1. GaS in Fm-3m: PBEsol+D3(BJ) N(E$_F$) 0.424 states/eV per atom, avg. Fermi velocity v$_F$ 8.963 10⁵ m/s
2. CsCl-type NiSi: DFT-PBE formation energy -0.28 eV atom⁻¹ [observed: NiSi (Pnma): formation enthalpy -89.6 kJ/mol, or -0.464 eV/atom (298 K)]
3. In$_2$AlSb$_2$As in Imm2, #44: DFT (r2SCAN) calculated direct band gap 0.425 eV
4. titanium platinum telluride TiPtTe$_4$ in P2/m, #10, at 2 GPa: PBE+D3(BJ) atomic volume 24.6 Å3/atom
5. GeSiCSn in Pmm2: rSCAN (remark: doubtful: it includes the strain energy of another functional's geometry) formation energy 0.45 eV atom⁻¹
6. WRe in Cmmm: MACE-MPA-0 (machine-learned potential) incompressibility 331 GPa
7. aluminum indium gallium selenide Al$_2$InGaSe$_6$ in R3, #146: SevenNet-0+D3(BJ) (machine-learned potential) formation energy -0.60 eV atom⁻¹
8. TiO2 in P3221, -0.8% uniaxial strain along [1-100]: PET-MAD-S 1.6 (machine-learned potential) strain energy per atom 0.185 meV/atom, uniaxial stress (+ tensile, − compressive) -0.372 GPa
9. GeSnO$_3$ in Pm-3m, #221: PET-OMAD-S (machine-learned potential) incompressibility 168 GPa
10. scandium gallium aluminum nitride Sc$_2$GaAlN$_4$ in Imm2, #44, +1% uniaxial strain along [010]: DFT-PBEsol longest Sc–X distance (X = first-shell neighbor) 2.278 Å, mean strain normal to the load axis -0.250 %
11. intermetallic MnPtNi$_6$ in P4/mmm, #123: PET-OMat-S (machine-learned potential) elastic tensor component C$_{44}$ 116.2 GPa
12. rhenium molybdenum oxide ReMoO$_6$ in P4/nmm, #129, -3% biaxial strain in the (001) plane: DFT-PBE (remark: doubtful) D(E) averaged from about 0.4 eV below to about 0.4 eV above E$_F$ 0.205 states/eV per atom, strain energy per atom 35.84 meV/atom
13. zinc-blende GaSb in F-43m: DFT-PBEsol unit-cell edge length a 6.112 Å, crystallographic density D$_x$ 5.570 g/cc, avg. NN distance r$_{NN}$ 2.647 Å, shortest Ga nearest-neighbour distance 2.647 Å, longest Ga–X distance (X = first-shell neighbor) 2.647 Å [observed: a = 6.095 Å (diamond-like), density 5.61 g/cm³ (cubic)]
14. Lu2GaAlO6 in R3: DFT (r2SCAN) formation energy -3.23 eV atom⁻¹
15. elpasolite-type Cs$_2$AgInF$_6$: DFT-PBEsol min. optical phonon freq. at Γ (imag. as negative) 56.67 cm⁻¹, mean electronic dielectric constant ε$_∞$ 2.742, zero-frequency electronic refractive index (directional average) 1.656, extraordinary minus ordinary refractive index 0.000
16. barium cobalt nickel selenide Ba$_2$CoNiSe$_4$ in P4mm, #99: DFT-PBEsol net magnetic moment μ 0.00 μB per atom
17. intermetallic TaWMo$_2$ in P2/m, #10, -2% biaxial strain in the (001) plane: EAM (force field) strain energy per atom 18.55 meV/atom, half-trace of the in-plane stress tensor (compression negative) -9.287 GPa
18. In2TeSe in R3m: PET-OMat-S+D3(BJ) (machine-learned potential) atomic volume 32.3 Å3/atom
19. TiWNi3Al3 in R3m: PET-OMat-S (machine-learned potential) formation energy -0.29 eV atom⁻¹
20. strontium aluminum titanium oxide SrAl$_2$TiO$_6$ in P4/mmm, #123: DFT-PBE hole effective mass (harmonic mean over directions) 0.637 m_0
21. Pb$_2$HgSeTe$_2$ in I4mm, #107: PET-OMat-S (machine-learned potential) formation energy -0.29 eV atom⁻¹
22. Ga$_2$InBAs$_4$ in Pm, #6, +2.4% biaxial strain in the (001) plane: GFN1-xTB (tight binding) strain energy per atom 9.478 meV/atom, half-trace of the in-plane stress tensor (compression negative) 2.932 GPa
23. intermetallic YSn$_3$ in Fm-3m, #225, on the lattice of YCd3: DFT-PBEsol calculated E$_{gap}$ 0.00 eV
24. intermetallic LaRh$_3$ in R-3m, #166: DFT-PBE D(E) averaged from about 0.4 eV below to about 0.4 eV above E$_F$ 0.931 states/eV per atom